Computed values

| formula | space group | theory | calculated SOC-corrected band gap [eV] | crystallographic density D_x [g/cm3] | energy relative to competing phases [meV atom⁻¹] |
|---|---|---|---|---|---|
| Ga24ZrSi7C8N24 | Cm | r2SCANh | 3.54 | 5.57 | 83 |
| Cd3Zn8BeTe12 | P1 | HSEsol | 1.83 | 5.77 | 13 |
| tetragonal LuAg8Mg16Ga7Te32 | I-42m, no. 121 | HSEsol | 1.91 | 4.90 | 25 |
| tetragonal PbMg3Zn12Te16 | I-4m2, no. 119 | HSEsol | 1.03 | 5.40 | 48 |